Within the DFT code (rVV10), SiO2 (framework type CAN) at T = 480 K and p = 3 bar (SF6 diluted to 10% in N2) is found to have a selectivity of 886.